Q: What does r²SCAN give for Mg4ZnCdO6 (Pm) (remark: doubtful: it includes the strain energy of another functional's geometry)?
A: The mixing energy relative to Mg2ZnO3 and Mg2CdO3 in the P2/m structure is 1.817 meV/atom.